Computed values

Bromine trapped by the titanium vacancy in AlTiN$_{2}$ [I4$_{1}$/amd] (Br with 6 N, 3 Ti and 1 Al nearest neighbours, one Al moved onto an Ti site (Al_Ti antisite)) was studied in PBEsol on rescaled r²SCAN geometries (remark: not checked against measurements; the small cell strains the interstitial, raising its energy; the lone vacancy reconstructs, with one Al atom moved from its own site to a site of Ti), where its interstitial Br–vacancy binding energy without zero-point correction (positive = attractive) equals 2.43 eV and its zero-point-corrected vacancy binding energy E$_{bind}$ of interstitial Br (ZPE from r2SCAN, positive when binding is favorable) equals 2.43 eV.
Bromine trapped by the iridium vacancy in iridium monosilicide [Pnma] (Br with 6 Si and 1 Ir neighbors) was studied in r2SCAN (remark: not checked against measurements; the lowest interstitial has a host atom off its site, which may take a high barrier to reach; the small cell strains the interstitial, raising its energy), where its interstitial Br–vacancy binding energy without zero-point correction (positive = attractive) equals 3.41 eV and its vacancy trapping energy of interstitial bromine with zero-point correction (positive when trapping is favorable) equals 3.40 eV.